r²SCAN gives Au1 Nb2 Pt1 (I4/mmm) a zz component of the Nb electric-field-gradient tensor in its principal axis system of 2.07 ×10²¹ V/m², a (Vxx − Vyy)/Vzz at the Nb site of 0.00, an absolute value of the nuclear quadrupole coupling constant of niobium of 16.0 MHz and a frequency of the uppermost Nb NQR line of 2.67 MHz.
r²SCAN predicts that Cr1 Mo4 Nb3 (P4/mmm) has a density of states at the Fermi level of 0.51 per eV per atom.